Crystal, Symmetry, System, Method, Remark, Result
ferruccite (NaBF4), Cmcm, "(100) surface, 6.8 Å film", HSE06@PBE, -, ionization energy 11.24 eV
VLi₃OF₅, No. 1, "Cr(V) center, sublattice concentration 1/4", DFT-HSE06, -, substitutional energy 2.69 eV
SnSi₃O₈, No. 71, -, rigid-ion Morse (force field), doubtful: the cell and its end members may not have kept one structure, ΔH_mix relative to SiO₂ (P42/mnm) and SnO₂ (P42/mnm) 88.09 meV/atom
V3Al, Pm-3n, -, HISS, -, magnetization M 0.59 μB per atom
BiIn₂LiSe₂, No. 119, -, optB88-vdW, doubtful, electronic density of states near the Fermi level (within about 0.4 eV) 0.137 states/eV per atom
Al₂AuSc₃, No. 123, -, DFT-PBEsol, -, electronic density of states near the Fermi level (within about 0.4 eV) 0.740 states/eV per atom; modulus of rigidity (Hill average) 40.91 GPa; Young's modulus E in the Hill approximation 106.7 GPa; C11 115.5 GPa; C12 84.92 GPa; C13 76.00 GPa
ZnInScSe₃(110), No. 63, 7.5 Å thin film, optPBE-vdW, -, E_vac − E_CBM 3.67 eV
RhMoZrHf, No. 99, "Pd(Rh) center, sublattice concentration 1/8", r2SCAN+D3(BJ)-ATM+SOC, -, electronic density of states near the Fermi level (within about 0.4 eV) 0.746 states/eV per atom
CaLaCo4, F-43m, "neutral La vacancy, 24-atom cell", PBEsol+DMFT, -, largest paramagnetic-state d-shell local moment at long times 0.915 μ_B; largest unscreened (instantaneous) d-shell local moment 1.628 μ_B
scheelite-type TcCsO₄, -, -, HSE12s, -, computed lowest direct bandgap 5.463 eV
MgCd2Zn3Te6, Pm, "Hg substituting for Zn (site 3 of 3), 1 in 12", DFT-r2SCAN, -, lattice parameter along the a axis 7.763 angstrom; unit-cell parameter b 4.471 angstrom; length of lattice vector c 11.02 angstrom; mean dopant-site bond length (CN = 4) 2.856 angstrom; lattice volume change on a per-atom basis 0.854 %
AlAu(001), No. 129, 15.8 Å thin film, TASK, -, work function 3.87 eV
Ni₄TiHf₂Si₄, No. 71, "Ag(Ni) center, sublattice concentration 1/12", rev-vdW-DF2, doubtful: it includes the strain energy of another functional's geometry, substitutional energy 2.15 eV
CaRh4P3, P4/mmm, "Pt substituting for Rh, 1 in 16", AM05, -, electronic density of states near the Fermi level (within about 0.4 eV) 0.401 states/eV per atom
WZnO₄, -, "(001)-oriented film, approximately 8 Å in thickness, {101}-oriented in the parent tetragonal frame, selenium in place of the outermost oxygen", HSE12, -, E_vac − E_CBM 5.55 eV
Sn₂SrTe₃, No. 26, -, DFT-r2SCAN, -, computed band-gap energy 0.74 eV
TiHfGe, No. 69, -, SG4, -, electronic density of states near the Fermi level (within about 0.4 eV) 0.885 states/eV per atom
La2YBiTe2, C2, -, r2SCAN+SOC, -, volume per atom 33.4 Å^3/atom
V6GaPd, Pm-3, -, DFT-r2SCAN, -, volume per atom 13.6 Å^3/atom
V₈Ta₃Zr, No. 156, "neutral v(V) center (site 3 of 4), 36 atoms per supercell", WC, -, electronic density of states near the Fermi level (within about 0.4 eV) 1.161 states/eV per atom
ZrCu₂F₈(101), No. 97, 4.7 Å thin film, HISS, -, E_vac − E_CBM 4.21 eV
GaIn₃Te₃Se, -, atomically thin sheet, DFT-PBEsol, -, enthalpy of mixing from the two-dimensional end members In₃GaSe₄ and In₃GaTe₄ of the same structure type 20.42 meV/atom
Zr3O, R-3c, "Cl substituting for O, 1 in 8", DFT-HSE06, -, electronic density of states near the Fermi level (within about 0.4 eV) 0.398 states/eV per atom
VMoN, P4/nmm, "(100) surface, 4.3 Å film", vdW-DF2, -, computed band-gap energy 0.00 eV
SnGeSe₄, No. 15, "atomically thin sheet, 1 monolayer", HSE06+D3, -, computed lowest direct bandgap 1.167 eV
Ru₂Mn₂ScLuSi₄, No. 21, -, DFT-r2SCAN, -, computed band-gap energy 0.00 eV
CdSe, No. 225, "As(Cd) center, sublattice concentration 1/16", DFT-HSE06, doubtful: it includes the strain energy of another functional's geometry, substitutional energy 1.62 eV
InAlPSb, P3m1, "(11-20) surface, 4.2 Å film", DFT-HSE06, -, E_vac − E_CBM 3.50 eV
Rh₅FeMg₄(101), No. 123, 9.0 Å thin film, DFT-r2SCAN, -, work function 3.73 eV
CuSn₃O₄, No. 38, "atomically thin sheet, 2 layers thick", HSE12s, -, computed band-gap energy 0.00 eV
ZrHfAsP, No. 164, "neutral V(Hf) center, 32 atoms per supercell", DFT-r2SCAN, -, electronic density of states near the Fermi level (within about 0.4 eV) 0.346 states/eV per atom
Cs₃BAs₂(110), No. 15, 20.2 Å thin film, DFT (LDA), -, ionization energy 2.57 eV